Simulation summary

Q: What does PBEsol give for Co6VTa [Cmmm] ((1,1) superlattice)?
A: The volume is 11.2 Å³ per atom.

Q: What does LDA give for anatase HfO2?
A: The highest zone-centre vibration of the computed cell is 674.0 cm⁻¹.

Q: What does PBE+D3(BJ) give for a sheet of CoO2 (two layers, parallel, O over O)?
A: The lattice constant a is 2.805 Å, the mean distance to the nearest neighbour is 1.871 Å, the height between the outermost atoms is 6.618 Å and the spacing of the two layers' centres is 4.742 Å.

Task: estimate the BLYP+D3 result for hexagonal ZnSe.
Answer: energy of formation -0.73 eV per atom
In the lab, ZnSe (F-43m) shows a formation enthalpy of -0.8447 eV/atom (298 K).

Task: estimate the HSE06@PBE result for SnMgSe2 [Pm].
Answer: theoretical band gap 1.47 eV

Task: estimate the PBE result for Au4Pt [R-3m].
Answer: volume 17.4 Å³ per atom

Q: What does PBEsol give for NbTaSrLi2O7 [P4/mmm] ((2,2) superlattice)?
A: The density is 5.745 g/cm³, the mean distance to the nearest neighbour is 2.029 Å, the lattice constant a is 3.947 Å, the lattice constant c is 18.08 Å, the mean distance from Nb to its 6 nearest neighbours is 1.980 Å and the mean distance from Ta to its 6 nearest neighbours is 1.984 Å.

Task: estimate the PBEsol result for an atomically thin sheet of MoTe2 (parallel bilayer, Te-on-Te stacking).
Answer: ionization potential 4.01 eV

Task: estimate the PBE+D3(BJ) result for an atomically thin sheet of PtSe2 (bilayer, one layer rotated by 180°, Se over deeper-lying Se) (remark: doubtful).
Answer: ionization potential 4.93 eV

Q: What does r2SCAN give for InGaPAs [Pmm2] (1 + 1 superlattice)?
A: The density is 4.988 g/cm³, the mean distance to the nearest neighbour is 2.458 Å, the lattice constant a is 4.065 Å, the lattice constant b is 4.091 Å, the lattice constant c is 5.815 Å and the mean distance from In to its 4 nearest neighbours is 2.576 Å.

Task: estimate the PBEsol result for CdLaLiSbAs [Pmmm] ((1,1) superlattice).
Answer: volume 23.2 Å³ per atom

Q: What does PBE give for ZrHfGeSiO8 [I-4] ((1,1) superlattice)?
A: The mean electron mass is 1.57 electron masses.